First-principles data

| compound | space group | case | functional | remark | spin polarization near the Fermi level [%] | largest on-site spin moment [μ_B] |
|---|---|---|---|---|---|---|
| tetragonal Co$_{2}$Cu$_{2}$Ti$_{3}$ | I4/mmm | - | DFT-PBEsol | - | -30.64 | 0.478 |
| tetragonal Bi$_{2}$Eu$_{2}$OYb$_{2}$ | I4/mmm | (001)-plane biaxial strain: +3% | DFT (r2SCAN) | 4f moments left out | 98.82 | 6.570 |